Simulation summary

Crystal	Space group	System	Theory	Calculated VBM–CBM gap [eV]
Ca1 La1 N1	P4/nmm, No. 129	same cell size and shape as BaLaN	DFT (LDA)	0.0
Ba1 O9 Zr4	Pmmn, No. 59	-	DFT-HSE06	6.0